[Stillinger-Weber (force field)] Cd5Hg2Te7 (R3m) (remark: without LO-TO splitting): highest zone-center phonon frequency = 203 cm-1
[PET-OMat-S (machine-learned potential)] Fe3Pt12Al (P4/mmm) (remark: not the ground state; without LO-TO splitting): highest zone-center phonon frequency = 225 cm-1
[BEEF-vdW] rhombohedral LiSe2Yb (No. 166) (remark: without LO-TO splitting): highest zone-center phonon frequency = 232 cm-1
[HSE06] Y3Tl (Pm-3m) (remark: without LO-TO splitting): highest zone-center phonon frequency = 169 cm-1
[PET-OMat-S (machine-learned potential)] tetragonal AuEuGeZn2 (No. 107) (remark: without LO-TO splitting): highest zone-center phonon frequency = 187 cm-1
[MACE-MPA-0 (machine-learned potential)] monoclinic AsK2O4Y (No. 10) (remark: without LO-TO splitting): highest zone-center phonon frequency = 477 cm-1
[PET-MAD-S 1.6 (machine-learned potential)] trigonal AlBNSb (No. 156) (remark: without LO-TO splitting): highest zone-center phonon frequency = 1152 cm-1
[PBEsol] tetragonal Mo4N4V (No. 87) (remark: without LO-TO splitting): highest zone-center phonon frequency = 574 cm-1